DFT results

| Crystal | Method | Remark | Result |
|---|---|---|---|
| amorphous (SiO2)0.645(B2O3)0.29(TiO2)0.065 | r²SCAN+rVV10 | a learned potential made the glass; the cells have voids | harmonic specific heat at 500 K 1.04 J/g·K; harmonic specific heat at 600 K 1.12 J/g·K |
| amorphous Al0.92Hf0.08O0.616N0.616 | r²SCAN+rVV10 | a learned potential made the glass | harmonic specific heat at 100 K 0.175 J/g·K; harmonic specific heat at 150 K 0.311 J/g·K; harmonic specific heat at 200 K 0.436 J/g·K; harmonic specific heat at 250 K 0.540 J/g·K; harmonic specific heat at 300 K 0.623 J/g·K; harmonic specific heat at 400 K 0.738 J/g·K |
| amorphous (Ga2O3)0.333(SiO2)0.4(WO3)0.267 | r²SCAN+rVV10 | a learned potential made the glass | harmonic specific heat at 100 K 0.196 J/g·K; harmonic specific heat at 150 K 0.286 J/g·K; harmonic specific heat at 200 K 0.355 J/g·K; harmonic specific heat at 250 K 0.410 J/g·K; harmonic specific heat at 300 K 0.454 J/g·K; harmonic specific heat at 400 K 0.517 J/g·K |
| amorphous (La2O3)0.587(TiO2)0.413 | r²SCAN+rVV10 | a learned potential made the glass | harmonic specific heat at 500 K 0.428 J/g·K; harmonic specific heat at 600 K 0.438 J/g·K |